DFT results

Cs2PdMgBr6 (I4/mmm) by PET-MAD-S 1.6 (machine-learned potential) => ΔE_f -1.56 eV/atom
In1 O1 Si1 (No. 166) by PBEsol+D3 => ΔE_f -0.75 eV/atom
Al2 La1 O6 Ti1 (No. 123) by PBEsol => ΔE_f -2.90 eV/atom
Sn2PtS4Se2 (C2/m) by r2SCAN+rVV10 (remark: doubtful: it includes the strain energy of another functional's geometry) => ΔE_f -0.54 eV/atom
Al2 B2 Ga1 Sb5 (No. 160) by MACE-MPA-0 (machine-learned potential) => ΔE_f 0.19 eV/atom
Al3 Co2 Nb3 (No. 189) by r2SCAN+rVV10 => ΔE_f -0.27 eV/atom
Si2 Ti2 V1 (No. 127) by LDA (remark: doubtful: it includes the strain energy of another functional's geometry) => ΔE_f -0.77 eV/atom
Cd1 S1 Sn1 Te1 (No. 160) by PBEsol => ΔE_f -0.35 eV/atom
Mg2 O3 Ta1 (No. 164) by PBEsol => ΔE_f -2.34 eV/atom
I4 In2 Sn1 (No. 12) by SG4 => ΔE_f -0.51 eV/atom
Al3 Hf2 Mn4 (No. 164), spins ferromagnetic by MS-B86bl (remark: doubtful: it includes the strain energy of another functional's geometry) => ΔE_f -0.22 eV/atom
C7F5N (Pc) by LDA (remark: doubtful: it includes the strain energy of another functional's geometry) => ΔE_f -0.51 eV/atom
Cu4InSn2Sb (I4/mmm) by r2SCAN => ΔE_f 0.25 eV/atom
B1 Ca1 F5 (No. 31) by SevenNet-0 (machine-learned potential) => ΔE_f -3.24 eV/atom
GeSi2C2Sn (I-4m2) by vdW-DF-cx (remark: doubtful: it includes the strain energy of another functional's geometry) => ΔE_f 0.48 eV/atom
Se3 Si1 (No. 11) by SevenNet-l3i5 (machine-learned potential) (remark: doubtful: it includes the strain energy of another functional's geometry) => ΔE_f -0.13 eV/atom
Mg1 O2 Zn1 (No. 156) by PBEsol => ΔE_f -2.10 eV/atom
Hf1 S4 Se2 Sn2 (No. 12) by PET-OMAD-S (machine-learned potential) (remark: doubtful: it includes the strain energy of another functional's geometry) => ΔE_f -0.72 eV/atom
C4 Ni1 Sc2 (No. 72) by BLYP (remark: doubtful: it includes the strain energy of another functional's geometry) => ΔE_f -0.44 eV/atom
Cu3 Ni2 Pt1 (No. 38) by r2SCAN => ΔE_f -0.02 eV/atom
Ba1 S3 Si1 (No. 12) by PET-OMat-S (machine-learned potential) => ΔE_f -1.34 eV/atom
Hf2Ti2In2AlGa (Pmm2) by PBEsol => ΔE_f -0.33 eV/atom
O9 Sr1 Ti2 V2 (No. 1) by PBE+U => ΔE_f -3.04 eV/atom
Sb1 Se2 (No. 12) by PET-OMAD-S (machine-learned potential) (remark: doubtful: it includes the strain energy of another functional's geometry) => ΔE_f -0.20 eV/atom